DFT results

face-centered cubic Co (111), 12.2 Å thick layer by PET-OMat-S (machine-learned potential) => surface energy γ 2.06 J m-2 [experiment: Co (Fm-3m): mean surface energy 2.282 J/m² (high temperature, near melting point)]
Ca2Cu3O5 in Immm by GGA-PBEsol => cell volume per atom 11.1 Å^3/atom